1. baddeleyite-type hafnium oxide, C at the O position adjacent to Sc at the Hf position, lowest-energy configuration for each charge state: DFT (r2SCAN) (remark: the spin is unsure; its two charges lie on unlike sites or axes; not checked against measurements) trap level Et − Ev (2+/1+) 2.19 eV, pressure coefficient of the energy separation from the VBM up to the (+2/+1) level 19 meV/GPa, d(EC − ET)/dp, +2/+1 level -14 meV/GPa
2. alpha-quartz silica (space group P3_221, no. 154), C at the Si position adjacent to Hf at the Si position, charge +1, spin 1/2, about C1 symmetry, nucleus: O with 1 C at 1.30 Å and 1 Si at 1.69 Å, 2.74 Å from the atom with the most spin: hybrid DFT (HSE06) site-projected net spin of p character (PAW sphere) 0.009 electrons